Tl₃InCl₆ [Fm3̄m, cubic]
functional: DD-RSH-CAM with spin-orbit coupling
calculated DD-RSH-CAM direct–fundamental gap difference E_g,dir − E_g: 0.00 eV

SrLa₆Zr₆F₄₄ [R3, rhombohedral]
functional: PBE0
E_f: -4.11 eV per atom

Ca2GeSiN4 [I-4], gap: G0W0, wavelength: 589, thickness: 500
functional: an independent-particle absorption spectrum (r2SCAN, shifted to G0W0's gap)
calculated energy of the absorption threshold above the fundamental gap: 0.07 eV
refractive index n (λ = 589 nm): 2.17
optical anisotropy Δn (589 nm): 0.052

Ca₃Pt₂Au₂ [R3, rhombohedral]
functional: r²SCAN
magnetic moment: 0.00 μB/atom